{"compound": "Y6Rh2In", "space_group": "Immm", "method": "r2SCAN", "Re(ε) at 633 nm": -0.66, "absorptive part ε2 of the complex permittivity for 633 nm light": 18}
{"compound": "VH2", "space_group": "I4/mmm", "method": "r2SCAN", "ħω_p (intraband, unscreened) [eV]": 3.97, "smallest eigenvalue of the unscreened plasma frequency tensor [eV]": 3.89, "lowest bulk plasmon energy [eV]": 12.82, "interband threshold energy Eib [eV]": 0.33, "solar energy absorption of an opaque layer [%]": 52, "visible transmittance T_vis at a film thickness of 10 nm [%]": 24}
{"compound": "Sr3MgPt3", "space_group": "Cmcm", "method": "r2SCAN", "absorption cross section per unit volume of a small sphere in water from 400 to 700 nm [μm²/μm³]": 25, "absorption cross section per unit volume of a small sphere in water from 700 to 1350 nm [μm²/μm³]": 8.7}
{"compound": "C15H12Br2N2O3", "space_group": "Cc", "method": "r2SCAN+rVV10 shifted to the HSE06 gap", "index of refraction at 16° to the a-axis for a wavelength of 589 nm": 1.62, "589 nm refractive index for polarization 20° off the c-axis": 2.02, "n (E ∥ b, λ = 589 nm)": 2.28}
{"compound": "NbW5", "space_group": "Cmmm", "method": "r2SCAN", "reflectance at a wavelength of 450 nm [%]": 52, "reflectance at a wavelength of 550 nm [%]": 55, "reflectance at a wavelength of 633 nm [%]": 59, "reflectance at a wavelength of 650 nm [%]": 60}
{"compound": "Ni6PdPt12", "space_group": "R-3", "method": "r2SCAN", "μ0M [T]": 0.42, "spin polarization at the Fermi level [%]": -47}
{"compound": "Cs3PoF8", "space_group": "I-42m", "method": "HSE06", "calculated Eg [eV]": 0.85}
{"compound": "C20H16MnN6O10", "space_group": "P-1", "method": "r2SCAN+rVV10", "μ0M [T]": 0.12}
{"compound": "Y4Mg7Si6", "space_group": "C2/m", "method": "r2SCAN", "DOS at the Fermi level [per eV per atom]": 0.39}
{"compound": "BiMnGaO5", "space_group": "Pbam", "method": "r2SCAN+U", "density of states effective mass for electrons [m0]": 1.8, "effective conduction band density of states (300 K) [cm⁻³]": 6.2e+19, "ΔE to next CB (same spin) [eV]": 0.09, "effective mass of a hole (m*h) [m0]": 2.8, "valence band DOS mass [m0]": 4.2, "effective density of states in the valence band at 300 K [cm⁻³]": 2.2e+20}
{"compound": "Ca2Ge2Bi", "space_group": "P4/mbm", "method": "r2SCAN+rVV10", "G-modulus [GPa]": 29.4, "Young modulus [GPa]": 74.5, "Poisson ratio": 0.26, "volumetric mass density [g/cc]": 5.68, "bulk modulus −V(∂P/∂V) [GPa]": 52.5, "universal anisotropy index (5G_V/GR + KV/KR − 6)": 0.26}
{"compound": "Sr4YTi3O12", "space_group": "Im-3m", "method": "r2SCAN", "magnetization M [μB/atom]": 0.05}
{"compound": "Rh2GeP", "space_group": "P2_1/c", "method": "r2SCAN", "worst-axis resistivity scaling figure of merit ρ0 × λ [×10⁻¹⁶ Ω m²]": 65.9}
{"compound": "Ba2Au4Zn3Ga", "space_group": "P-4m2", "method": "r2SCAN", "remark": "metallic, and in good metals electrons carry most of the heat", "Pugh's ratio B/G": 4.55, "longitudinal speed of sound [km s⁻¹]": 2.97, "vt [km s⁻¹]": 1.22, "Debye velocity [km s⁻¹]": 1.38, "Debye temperature TD [K]": 146, "minimal lattice thermal conductivity (k_min) [W/m·K]": 0.38}
{"compound": "C13H9CoNO5", "space_group": "Imma", "method": "r2SCAN+rVV10", "me* along a [m0]": 19}
{"compound": "Y4Nb2Al3C3", "space_group": "C2/c", "method": "r2SCAN", "calculated Eg [eV]": 0.00}